According to r²SCAN, La2Pd4Al5 intermetallic [Fmmm] has an electric field gradient V_zz at La of 12.9 ×10²¹ V/m², an EFG asymmetry (La) of 0.16, a magnitude of the La quadrupole coupling constant of 64.2 MHz, a highest nuclear quadrupole resonance frequency of lanthanum of 13.7 MHz, an electric field gradient V_zz at Pd of -2.39 ×10²¹ V/m² and an EFG asymmetry (Pd) of 0.73.